DFT results

PdSr$_{2}$O$_{3}$, (001) thin film, around 13 Å in thickness / rev-vdW-DF2 / electron affinity χ: 2.80 eV
monoclinic zirconium titanate (P2$_{1}$, no. 4), (001) surface, slab thickness = 10.3 Å / GGA-PBE / surface energy per unit area: 2.10 J/m2
RbK2AuO (P4/mmm) / LAK / ΔH$_{f}$: -0.99 eV per atom
orthorhombic AlIn$_{5}$As$_{4}$P$_{2}$ (Pmm2, no. 25), zinc substituting for indium (site 2 of 3), substituted fraction x = 1/10 / r2SCAN+rVV10 (remark: doubtful: it includes the strain energy of another functional's geometry) / substitution energy E$_{sub}$: 0.72 eV